Simulation summary

With r²SCAN, we obtain for the (001) surface of Pt7SnSi2 (space group I4/mmm) (remark: on the Pt side of (001), next to Pt) a barrier to splitting adsorbed H2S in r2SCAN of 0.05 eV, an energy of H2S's fragments side by side in r2SCAN of -1.89 eV and a transition-state energy for splitting H2S in r2SCAN of -0.893 eV. With r²SCAN, we obtain for the (001) surface of La5Pd2Sb (space group I4/mcm) (remark: on the Sb side of (001), S next to La, H to La and Sb) a barrier to splitting adsorbed H2S in r2SCAN of 0.07 eV and a transition-state energy for splitting H2S in r2SCAN of -0.629 eV. With r²SCAN, we obtain for the (111) surface of Mn11Pd21 (space group P4/mmm) (remark: on the MnPd3 side of (111), S next to Mn, H to Pd) a barrier to splitting adsorbed H2S in r2SCAN of 0.06 eV and a transition-state energy for splitting H2S in r2SCAN of -0.498 eV. Calculations on the (0001) surface of Fe7Pt6 (space group R-3m) with r²SCAN (remark: on the Pt side of (0001), S nearest to Fe, H to Pt) yield a barrier to splitting adsorbed H2S in r2SCAN of 0.05 eV and a transition-state energy for splitting H2S in r2SCAN of -0.545 eV. With r²SCAN, we obtain for orthorhombic PtSi(101) surface (space group Pnma) (remark: on (101), next to Pt) a barrier to splitting adsorbed H2S in r2SCAN of 0.09 eV and a transition-state energy for splitting H2S in r2SCAN of -0.72 eV. Calculations on Pd7In(111) surface (space group Fm-3m) with r²SCAN (remark: on the Pd side of (111), next to Pd) yield a barrier to splitting adsorbed H2S in r2SCAN of 0.08 eV, a transition-state energy for splitting H2S in r2SCAN of -0.722 eV and an energy of H2S's fragments side by side in r2SCAN of -1.69 eV. With r²SCAN, we obtain for DyPdIn5(112) surface (space group P4/mmm) (remark: on (112), nearest to Dy and In) a barrier to splitting adsorbed H2S in r2SCAN of 0.37 eV and a transition-state energy for splitting H2S in r2SCAN of -0.298 eV. Calculations on Fe3Pt7(11-1) surface (space group C2/m) with r²SCAN (remark: on (11−1), S next to Fe, H to Pt) yield a barrier to splitting adsorbed H2S in r2SCAN of 0.10 eV.